O₂Si (space group P1), +1% uniaxial strain parallel to [100] by DFT (r2SCAN) -> electron band mass 0.58 m_0 [experiment: O2Si (amorphous): electron mass 0.5 m_e (film, tunnelling effective mass, thermally grown thin oxide, Fowler-Nordheim tunnelling)]
Cd4ZnSe5 (space group I-4) by DFT-LDA -> electron band mass 0.05 m_0
CuGa₈MnRh₆ (space group I4/mmm) by PBEsol+DMFT -> long-time d-shell moment in the paramagnet (maximum over sites) 2.191 μB, max. d-shell μ_inst 2.708 μB
Ni₄PdTi (space group F4̄3m) by vdW-DF2 -> formation enthalpy -0.31 eV per atom
InO₈Zn₆ (space group Fm3̄m) by MACE-MPA-0 (machine-learned potential) -> Voigt–Reuss–Hill shear modulus 22.00 GPa, polycrystalline Young's modulus (Hill) 61.52 GPa, elastic stiffness c11 136.1 GPa, elastic stiffness c12 83.06 GPa, elastic stiffness c44 19.42 GPa, VRH Poisson's ratio 0.398
Au₂HfK₂Te₄ (space group C222) by TASK (remark: doubtful) -> electron band mass 0.37 m_0
MoTi₂Zn₂Zr (space group Cmmm), +3% uniaxial strain parallel to [001] by hybrid DFT (HSE06) -> D(E) averaged from about 0.2 eV below to about 0.2 eV above E_F 0.728 states/eV per atom, strain energy per atom 4.449 meV per atom, uniaxial stress (tension positive) 2.365 GPa
Mg2NbN3 (space group C2/c), on the lattice of Mg2SbN3 by DFT (PBEsol) -> Voigt–Reuss–Hill shear modulus 66.20 GPa, polycrystalline Young's modulus (Hill) 168.8 GPa, VRH Poisson's ratio 0.275, polycrystalline longitudinal sound velocity 7.308 km/s, polycrystalline transverse sound velocity 4.071 km/s
Nb₅NiPtTi (space group Pmm2) by MACE-MPA-0 (machine-learned potential) -> cell volume per atom 16.8 A^3/atom
AlCd₇ (space group Fm3̄m) by hybrid DFT (HSE06) -> cell volume per atom 21.7 A^3/atom
Mg4MnCd3S4Te4 (space group Cm), +4.5% uniaxial strain along [010] by DFT (PBEsol) -> electron band mass 0.18 m_0
Al₅P₄Se (space group R3̄m) by DFT (PBEsol) -> formation enthalpy -0.45 eV per atom